Simulation summary

According to r2SCAN, CrSc₁₆Mg₇O₃₂ (space group #215) has a formation energy from the elements of -3.5 eV atom⁻¹.
According to r2SCAN, AlScN₂ (320) (space group #33) has a surface formation energy of 1.9 J/m².
According to spin-polarised G0W0@r²SCAN, MoYO₃ (space group #62) (start: r²SCAN) has an energy of the lowest unoccupied d state above the CBM (G0W0 from r2SCAN) of 0.00 eV.
According to r2SCAN, the (110) surface of B2 TiCo (space group Pm-3m) has a r²SCAN adsorption energy E_ads of molecularly adsorbed NH₃ of -0.98 eV.
According to r2SCAN, AlYGd (space group #62) (remark: the magnetic order is undecided) has a net spin moment of 2.7 μB/atom.
At the a fit to the RPA's screening (on r²SCAN's bands) level, Cd₂HgO₃ (space group #166) shows a screening parameter of 1.36 Å⁻¹.
According to r2SCAN, Al₂CuTb (space group #63) has a ρ of 6.34 g/cm3, an energy above the lowest-energy combination of other phases of 37 meV atom⁻¹ and a total DOS at the Fermi energy of 0.32 per eV per atom.
At the r²SCAN+U level, Ho8Cr7MoO32 (space group I222) (remark: 4f moments left out) shows a largest atomic magnetic moment of 1.45 μ_B, a saturation magnetization of 0.15 T and a magnetic energy difference ΔE = E_other − E_FM (lowest-energy other order) of 3 meV per magnetic atom.
At the r2SCAN level, Pt₆MnZr (space group #123) shows a shear modulus μ of 94 GPa and an elastic modulus of 247 GPa.
At the a fit to the RPA's screening (on r²SCAN's bands) level, AlMg₂AgTe₄ (space group #121) shows a screening parameter of 1.13 Å⁻¹.
At the r2SCAN level, RhTiAs (101) (space group #62) shows a workfunction of 3.9 eV.
At the r2SCAN level, WCr₇Sr₈O₃₂ (011) (space group #1) (spin-restricted) shows a surface formation energy of 0.4 J/m².